Computed values

According to r2SCAN+SOC, a neutral N interstitial in SrIr2Si2 (space group I4/mmm) (25-atom cell, from the pure elements) has a defect formation enthalpy ΔH$_f$ of -1.73 eV.
According to DFT-r2SCAN, a neutral Cs vacancy (next to 4 F and 2 H) in Cs5HF4 (space group I4/m) (30-atom cell, from the pure elements) has a defect formation enthalpy ΔH$_f$ of 3.26 eV.
According to r2SCAN+rVV10, a neutral native palladium interstitial in monoclinic O$_8$Pd$_3$Zn$_2$ (space group #12) (26-atom cell, from the pure elements) has a defect formation enthalpy ΔH$_f$ of 2.26 eV.
According to vdW-DF-C09, a neutral zinc-on-scandium antisite defect (8-fold site) in rhombohedral AlSc$_4$Zn$_3$ (space group #166) (32-atom cell, from the pure elements) (remark: doubtful: it includes the strain energy of another functional's geometry) has a defect formation enthalpy ΔH$_f$ of 1.01 eV.
According to DFT-HSE06, a neutral vacant selenium site (next to 1 Cd, 1 Mg and 2 Zn) in monoclinic Cd$_2$MgSe$_4$Zn (space group #6) (32-atom cell, from the pure elements) has a defect formation enthalpy ΔH$_f$ of 3.57 eV.
According to MACE-MPA-0 (machine-learned potential), a neutral vacant yttrium site (next to 3 Se and 3 Te) in rhombohedral SbSe$_3$Te$_4$Y$_8$ (space group #166) (32-atom cell, from the pure elements) has a defect formation enthalpy ΔH$_f$ of 0.83 eV.
According to DFT-HSE06, a neutral vacant oxygen site in trigonal O$_6$PoPtSr (space group #149) (27-atom cell, from the pure elements) (remark: doubtful: the cell isn't fully relaxed) has a defect formation enthalpy ΔH$_f$ of 2.11 eV.
At the DFT-PBEsol level, a neutral vacant sulfur site (site 2 of 3) in rhombohedral PtS$_7$Sn$_3$Te (space group #160) (24-atom cell, from the pure elements) shows a defect formation enthalpy ΔH$_f$ of 1.42 eV.
According to DFT (LDA), a neutral indium-on-gallium antisite defect (site 2 of 3) in monoclinic AlGa$_3$In$_3$Sb$_7$ (space group #8) (42-atom cell, from the pure elements) (remark: doubtful: it includes the strain energy of another functional's geometry) has a defect formation enthalpy ΔH$_f$ of -0.10 eV.
At the DFT-r2SCAN level, a neutral molybdenum-on-tantalum antisite defect in tetragonal Mo$_5$TaW (space group #107) (35-atom cell, from the pure elements) shows a defect formation enthalpy ΔH$_f$ of 0.62 eV.
At the DFT-r2SCAN level, a neutral vacant platinum site in cubic EuPtSi (space group #198) (24-atom cell, from the pure elements) shows a defect formation enthalpy ΔH$_f$ of 3.42 eV.
At the DFT-PBEsol level, a neutral copper-on-tantalum antisite defect (8-fold site) in orthorhombic CuRu$_4$Ta$_3$ (space group #47) (32-atom cell, from the pure elements) shows a defect formation enthalpy ΔH$_f$ of 0.92 eV.